First-principles data

formula  symmetry  method  remark  result  lab value
EuIF  R-3m  r²SCAN+rVV10  -  V/N 28.2 Å³ per atom  -
Rb7Ca2Y7Se16  R3m, rhombohedral  r²SCAN+rVV10  the crystal is unstable  energy cost of selenium loss to the elemental solid 4.02 eV per Se atom  -
AlCl2F  Cmc21, orthorhombic  optB86b-vdW  -  formation enthalpy -2.27 eV/atom  -
LaCuTiO4  Cmme, orthorhombic  r²SCAN  -  V/N 13.4 Å³ per atom  -
FeF4  P-421m  r²SCAN+U  -  formation enthalpy -2.07 eV/atom  -
Li4CoCu7Si4  P-43m, cubic  r²SCAN  -  formation enthalpy -0.21 eV/atom  -
MnZnP  P4/nmm  r²SCAN+rVV10  -  magnetization M 0.00 μB per atom  -
cobalt monoaluminide  P213, cubic  PBE  -  formation enthalpy -0.42 eV/atom  CoAl (Pm-3m): formation enthalpy = -26 kcal/mol (298 K)
KHSO4  P21  HSE06  -  calculated minimum direct energy gap 7.83 eV  -
Ba2ScOsO6  P4/mmm, tetragonal  r²SCAN  -  ρ_calc 7.40 g/cm³; energy above the lowest-energy combination of other phases 114 meV per atom; cohesive energy (E_coh) 6.00 eV/atom  -
NiRu3Rh2  P-62m, hexagonal  PBEsol  -  magnetization M 0.00 μB per atom  -
Ti2VB3H3  P-3m1, trigonal  PBE  -  modulus of rigidity 125 GPa; Young's modulus 311 GPa  -